First-principles data

[r2SCAN+U+rVV10 shifted to the HSE06 gap] trigonal VRuCl₆ [P31m]: long-wavelength limit of the optical refractive index n_∞ = 2.23, high-frequency dielectric constant = 4.99, index of refraction at 589 nm = 2.70, birefringence Δn at long wavelengths = 0.593, birefringence at 589 nm = 1.598, energy at which direct absorption first reaches 1 per micrometre = 1.75 eV
[r2SCAN meta-GGA] tetragonal Mo₂NbTi [P4/mmm]: (ρλ)_max (worst transport axis) = 5.01 ×10⁻¹⁶ Ω m²
[r2SCAN meta-GGA] monoclinic Ta₄TiBa₃O₁₅ [Pc]: mean Ba Bader volume = 22.3 Å3, mean Ti Bader volume = 7.1 Å3, mean Ta Bader volume = 9.0 Å3, mean O Bader volume = 13.7 Å3
[r2SCAN+U+rVV10] Na2Cr3Cl8 [C2/m]: conduction-band effective mass = 19.00 mₑ